Simulation summary

Formula, Space group, Method, Cell volume per atom [Å³/atom]
VAsO3, Pnma, r2SCAN+U, 10.9
Sr2CoTaO6, P63/mmc, DFT-r2SCAN, 12.2
K2MgAuAs, P63/mmc, DFT-r2SCAN, 31.9
LaNi, Cmcm, DFT-r2SCAN, 22.7
Li3NbSe4, Pna21, r2SCAN+rVV10, 24.4
Sr6O5Cl2, R-3m, r2SCAN+rVV10, 19.6
Ba3Sr3Mn4Cr2O18, P321, DFT-r2SCAN, 13.2
MoTe, P63/m, DFT-r2SCAN, 29.1